Calculations on SnMo3Se8 (space group Imm2, no. 44) with rev-vdW-DF2 yield a formation enthalpy of -0.36 eV/atom.